Compound & Space group & Theory & Remark & Enthalpy of mixing ΔH$_{mix}$ from the Pm end members Ag$_2$BrCl$_3$ and Cu$_2$BrCl$_3$ [meV atom⁻¹] \\
\hline
CuAgBrCl3 & P1 & r2SCAN+D3(BJ) & doubtful: the cells may be in different spin or electronic states, so their differences needn't come from the stated change & 26.77 \\